Simulation summary

| compound | space group | system | method | remark | result |
|---|---|---|---|---|---|
| delafossite CuCoO$_2$ | R-3m | element: Cu | r²SCAN, harmonic | - | lowest optical phonon frequency ω$_{opt}$(Γ) in r2SCAN (< 0 if imaginary) 145 1/cm; highest optical phonon frequency at the Gamma point calculated with r2SCAN without LO/TO splitting 721 1/cm; r2SCAN frequency of the softest cell-doubling mode (imaginary shown as negative) 60 1/cm; frequency of the most unstable phonon mode from r2SCAN (negative, or 0 if all modes are stable) 0 1/cm; highest frequency in the r²SCAN phonon dispersion 743 1/cm; mode-averaged phonon frequency ω$_{avg}$ from the r2SCAN meta-GGA 411 1/cm |
| YRhPdSb (yttrium rhodium palladium antimonide) | P4/nmm | - | r²SCAN | - | calculated density 9.24 g/cm^3; E$_{hull}$ (compound itself excluded from the hull) 158 meV per atom; energy of cohesion 4.85 eV atom⁻¹; DOS at the Fermi level 0.50 per eV per atom |
| Ba3Pd2Cu2 | R-3m | - | phonons alone in PBEsol, at 300 K | - | 300 K mean free path of conduction electrons 10.9 nm |
| dicalcium stannide | I4/mmm | - | r²SCAN | - | formation energy -0.43 eV atom⁻¹ |
| LiCaBr$_3$Cl$_2$ | Ima2 | - | HSEsol | - | formation energy -1.55 eV atom⁻¹ |
| Sc5O7 | C2/m | - | r²SCAN | - | polarised reflectance contrast ΔR at 633 nm 1 points; mean imaginary relative permittivity ε″ due to interband transitions in the 800–2500 nm range 4.3; ⟨σ$_{abs}$⟩/V over the 700–1350 nm band for a small sphere in H₂O 19.5 μm² per μm³; ⟨σ$_{abs}$⟩/V over the 400–700 nm band for a small sphere in H₂O 5.2 μm² per μm³ |
| Na$_2$CuSb (sodium copper antimonide) | Cmcm | - | r²SCAN+rVV10 | - | magnetic moment 0.00 μB per atom |
| Ba2Zn5Ga3 | Amm2 | - | r²SCAN | - | elastic shear modulus 30 GPa; tensile modulus 76 GPa |
| KGaV$_2$O$_7$ (potassium gallium vanadium oxide) | P2$_1$ | - | r²SCAN+U | - | magnetic moment 0.00 μB per atom |
| TiTaO$_3$N (210) | P2$_1$2$_1$2$_1$ | - | r²SCAN | - | E$_{surf}$ 1.46 J/m2 |
| ordered MnGe$_{0.25}$Si$_{0.75}$ | Pm | - | r²SCAN | - | maximum local magnetic moment 2.93 μ_B; net magnetization 0.00 T; modulus of the electron spin polarization P(E$_F$) 0.00 %; energy of the lowest non-ferromagnetic order relative to the ferromagnetic state -43 meV per magnetic atom |
| SrZr$_2$N$_3$ (strontium zirconium nitride) | P-3m1 | - | r²SCAN | - | bulk modulus 189 GPa |
| AgAlAs₂K₂ | Cmce | - | HSE06 | - | highest zone-centre vibrational wavenumber from HSE06, excluding the LO shift 343 1/cm; HSE06 integrated intensity of the strongest infrared band 500 km/mol per formula unit; total IR intensity per unit volume (HSE06) 8.74 km/mol per Å³; fraction of the total IR intensity in the strongest line (HSE06) 37 %; ν (strongest IR line, HSE06) 255 1/cm |
| wolframite-type iron vanadate (010) | - | - | r²SCAN+U | - | E$_{surf}$ 0.74 J/m2 |
| InIrS3 | I41/amd | temperature: 300 | r²SCAN+rVV10 | - | phonon thermal conductivity along the c axis at 300 K from r2SCAN Boltzmann transport calculations 5.95 W/m·K |
| intermetallic V$_4$Mn$_3$Al | R3m | - | r²SCAN | - | bulk modulus 102 GPa |
| Ca$_7$Pb$_6$La$_2$Ge$_6$Si$_3$O$_{34}$ | Pm | - | a fit to the RPA's screening (on r²SCAN's bands) | - | inverse screening length 1.32 Å⁻¹ |
| Y$_2$TaC$_2$ (yttrium tantalum carbide) | P-3m1 | (01-13) slab | r²SCAN+D4 | - | E$_{surf}$ 1.85 J/m2 |
| Sm$_5$YN$_4$ (samarium yttrium nitride) | P2/c | - | r²SCAN | 4f moments left out; the magnetic order is undecided | maximum local magnetic moment 0.38 μ_B; net magnetization 0.00 T; modulus of the electron spin polarization P(E$_F$) 0.00 %; energy of the lowest non-ferromagnetic order relative to the ferromagnetic state -4 meV per magnetic atom |
| Bi(OH)Te·2H$_2$O | Cm | - | HSE06 | - | calculated E$_g$ 1.97 eV |
| Bi$_2$TeS$_2$ | R3m | - | HSE06 | - | calculated direct gap E$_g$^dir 1.36 eV |
| SrClF5 | P-1 | - | PBE0 | - | average volume per atom 17.7 Å³/atom |
| intermetallic AcCdIn (20-23) | P6$_3$mc | - | r²SCAN+rVV10 | - | E$_{surf}$ 1.09 J/m2 |
| CoNi$_2$Si$_6$ (cobalt nickel silicide) | C2/c | (001) slab, NM calculation | GGA-PBEsol | - | work function 4.83 eV |
| AlCrV$_2$O$_8$ (aluminum chromium vanadium oxide) | C2/m | - | r²SCAN+U | - | formation energy -2.57 eV atom⁻¹ |
| Nb$_5$SiSb$_2$ | I4/mcm | - | r²SCAN+rVV10 | - | elastic shear modulus 95 GPa; tensile modulus 243 GPa |
| Y$_2$Sn$_3$Te$_6$ (yttrium tin telluride) | C2/m | - | HSE06 | - | calculated direct gap E$_g$^dir 0.74 eV |
| LiGa$_3$N$_3$H (10-10) | P3m1 | - | r²SCAN | may be polar | E$_{surf}$ 1.59 J/m2 |
| Cd$_4$Mn$_8$Se$_3$S$_9$ | P-4m2 | temperature: 300 | Boltzmann equation in r²SCAN | - | mean phonon Γ/ω (r2SCAN, 300 K) 2.1 %; ratio of coherence conductivity κ$_c$ to total lattice thermal conductivity κ$_L$ at 300 K (BTE with the r2SCAN functional) 5.05 % |
| ordered Zr$_{0.5}$Ti$_{0.5}$N | R-3m | - | r²SCAN+rVV10 | - | average volume per atom 10.7 Å³/atom |
| Li2Cd3Te4 | P-43m | - | r²SCAN+rVV10 | - | calculated density 5.18 g/cm^3; E$_{hull}$ (compound itself excluded from the hull) 16 meV per atom; energy of cohesion 2.64 eV atom⁻¹ |
| Ti$_6$NbVCN$_7$ | R3m | - | r²SCAN | - | calculated E$_g$ 0.00 eV |